Computed values

According to r2SCAN+rVV10 with HSE06 band edges, N on S's site in Ag2HgSnTe2S2 (space group C2) has a number of unpaired electrons in the 0 charge state of 1 and a number of unpaired electrons in the -1 charge state of 0.00. According to r2SCAN with HSE06 band edges, substitutional N on the O site in trigonal SrAs₂O₆ (space group P3̄1m) has a number of unpaired electrons in the +1 charge state of 2, a number of unpaired electrons in the 0 charge state of 1 and a number of unpaired electrons in the -1 charge state of 0.00. According to r2SCAN with HSE06 band edges, substitutional S on the F site in tilasite (CaMg(AsO₄)F) (remark: further charges may be stable) has a number of unpaired electrons in the +3 charge state of 0.00, a number of unpaired electrons in the +1 charge state of 0.00, a number of unpaired electrons in the 0 charge state of 1 and a number of unpaired electrons in the -1 charge state of 0.00. According to r2SCAN with HSE06 band edges, substitutional F on the Te site in tetragonal ordered BeTe₀.₆Se₀.₄ (space group I4̄m2) (crystallographic site 4f, (x, y, z) = (0, 0.5, 0.64)) has a number of unpaired electrons in the +1 charge state of 0.00, a number of unpaired electrons in the 0 charge state of 1 and a number of unpaired electrons in the -1 charge state of 0.00. At the r2SCAN with HSE06 band edges level, substitutional Cr on the Li site in orthorhombic Li₂GeO₃ (space group Cmc2₁) (remark: further charges may be stable) shows a number of unpaired electrons in the +3 charge state of 2, a number of unpaired electrons in the +2 charge state of 3, a number of unpaired electrons in the +1 charge state of 4 and a number of unpaired electrons in the -1 charge state of 4. According to r2SCAN with HSE06 band edges, P on N's site in In2(CN2)3 (space group R-3c) (remark: further charges may be stable) has a number of unpaired electrons in the +4 charge state of 0.00, a number of unpaired electrons in the +1 charge state of 1 and a number of unpaired electrons in the 0 charge state of 0.00. At the r2SCAN+rVV10 with HSE06 band edges level, Mg on In's site in Mg2In2Se5 (space group P-3m1) shows a number of unpaired electrons in the +1 charge state of 0.00, a number of unpaired electrons in the 0 charge state of 1 and a number of unpaired electrons in the -1 charge state of 0.00. According to r2SCAN with HSE06 band edges, interstitial O in Y3ScO6 (space group Cmc21) has a number of unpaired electrons in the +2 charge state of 0.00, a number of unpaired electrons in the +1 charge state of 1, a number of unpaired electrons in the 0 charge state of 0.00, a number of unpaired electrons in the -1 charge state of 1 and a number of unpaired electrons in the -2 charge state of 0.00. According to r2SCAN with HSE06 band edges, substitutional N on the O site in scheelite LuNbO₄ (remark: further charges may be stable) has a number of unpaired electrons in the +3 charge state of 0.00, a number of unpaired electrons in the +2 charge state of 1 and a number of unpaired electrons in the -1 charge state of 0.00. According to r2SCAN+rVV10 with HSE06 band edges, a S-on-Sn antisite in monoclinic SnGeS₃ (space group P2₁/c) (remark: further charges may be stable) has a number of unpaired electrons in the +2 charge state of 0.00, a number of unpaired electrons in the +1 charge state of 1 and a number of unpaired electrons in the 0 charge state of 0.00. According to r2SCAN with HSE06 band edges, a Sn vacancy in orthorhombic TiSnO₄ (space group Cmmm) (remark: By its imaginary polar vibration the perfect crystal would distort at 0 K, and these numbers are for the undistorted form) has a number of unpaired electrons in the +2 charge state of 0.00, a number of unpaired electrons in the +1 charge state of 1, a number of unpaired electrons in the -1 charge state of 1, a number of unpaired electrons in the -2 charge state of 0.00 and a number of unpaired electrons in the -4 charge state of 0.00. According to r2SCAN with HSE06 band edges, Cl on O's site in SrBi6O4(PO4)4 (space group P-1) (site 2i at 0.32 0.91 0.9) has a number of unpaired electrons in the +1 charge state of 0.00, a number of unpaired electrons in the 0 charge state of 1 and a number of unpaired electrons in the -1 charge state of 0.00. According to r2SCAN with HSE06 band edges, C on N's site in CdGeN2 (space group I-42d) has a number of unpaired electrons in the +3 charge state of 0.00, a number of unpaired electrons in the +2 charge state of 1, a number of unpaired electrons in the +1 charge state of 0.00, a number of unpaired electrons in the 0 charge state of 1 and a number of unpaired electrons in the -1 charge state of 0.00. At the r2SCAN with HSE06 band edges level, substitutional W on the Ga site in rhombohedral ZnInGaO₄ (space group R3m) (remark: further charges may be stable) shows a number of unpaired electrons in the +3 charge state of 0.00 and a number of unpaired electrons in the +2 charge state of 1. According to r2SCAN with HSE06 band edges, substitutional F on the O site in monoclinic Li₂HfO₃ (space group C2/c) (Wyckoff site 8f, x = 0.23, y = 0.42, z = 0.51) (remark: further charges may be stable) has a number of unpaired electrons in the +1 charge state of 0.00 and a number of unpaired electrons in the 0 charge state of 1. According to r2SCAN with HSE06 band edges, a N vacancy in orthorhombic Ba₂Si₅N₈ (space group Pmn2₁) (Wyckoff position 2a (0, 0.8, 0.84)) has a number of unpaired electrons in the +2 charge state of 1, a number of unpaired electrons in the +1 charge state of 0.00, a number of unpaired electrons in the 0 charge state of 1 and a number of unpaired electrons in the -1 charge state of 0.00. According to r2SCAN+rVV10 with HSE06 band edges, substitutional O on the Bi site in cubic Y₃Au₃Bi₄ (space group I4̄3d) (remark: further charges may be stable) has a number of unpaired electrons in the +1 charge state of 0.00, a number of unpaired electrons in the -1 charge state of 0.00 and a number of unpaired electrons in the -2 charge state of 1. According to r2SCAN with HSE06 band edges, a Sr vacancy in ferroelectric SrBi₂Ta₂O₉ (remark: further charges may be stable) has a number of unpaired electrons in the -1 charge state of 1 and a number of unpaired electrons in the -2 charge state of 0.00. At the r2SCAN with HSE06 band edges level, a Ta vacancy in monoclinic Sr₂InTaO₆ (space group C2/m) (remark: further charges may be stable) shows a number of unpaired electrons in the +3 charge state of 0.00, a number of unpaired electrons in the +1 charge state of 0.00, a number of unpaired electrons in the -1 charge state of 0.00, a number of unpaired electrons in the -3 charge state of 0.00, a number of unpaired electrons in the -4 charge state of 1 and a number of unpaired electrons in the -5 charge state of 0.00. At the r2SCAN+rVV10 with HSE06 band edges level, substitutional Cl on the O site in epsilon-MoO₃ (crystallographic site 2e, x/a = 0.23, y/b = 0.25, z/c = 0.45) (remark: further charges may be stable) shows a number of unpaired electrons in the +1 charge state of 0.00 and a number of unpaired electrons in the 0 charge state of 1. At the r2SCAN+rVV10 with HSE06 band edges level, substitutional O on the Bi site in cubic La₃Cu₃Bi₄ (space group I4̄3d) shows a number of unpaired electrons in the +1 charge state of 0.00 and a number of unpaired electrons in the 0 charge state of 1. At the r2SCAN with HSE06 band edges level, substitutional Zr on the Y site in monoclinic YAl₃N₄ (space group Cm) (remark: further charges may be stable) shows a number of unpaired electrons in the +1 charge state of 0.00 and a number of unpaired electrons in the 0 charge state of 1. According to r2SCAN+rVV10 with HSE06 band edges, a Se-on-Hg antisite in monoclinic Mg₂HgSe₃ (space group Cc) (remark: further charges may be stable) has a number of unpaired electrons in the +2 charge state of 0.00, a number of unpaired electrons in the +1 charge state of 1, a number of unpaired electrons in the 0 charge state of 0.00 and a number of unpaired electrons in the -2 charge state of 0.00. At the r2SCAN with HSE06 band edges level, interstitial Ge in MgGeN2 (space group I-42d) (remark: further charges may be stable) shows a number of unpaired electrons in the +4 charge state of 0.00, a number of unpaired electrons in the +3 charge state of 1, a number of unpaired electrons in the +2 charge state of 0.00, a number of unpaired electrons in the +1 charge state of 1 and a number of unpaired electrons in the 0 charge state of 0.00.